DFT results

Calculations on the carbon-fluorine pair (C_i–F_i) in 4H-silicon carbide (4H polytype, charge -2, spin 1/2, about Cs symmetry, nucleus: C with 1 C at 1.45 Å and 3 Si at 1.80 to 1.93 Å, part of the defect and with the most spin, mean of 2 alike) with DD-PBE0 on HSE06 geometries yield a carbon-13 contact hyperfine coupling of 22.9 MHz, a ¹³C anisotropic hyperfine parameter b (A∥ = a + 2b) of 28.0 MHz and a spin density integrated over the atom's Voronoi cell of 0.278 electrons.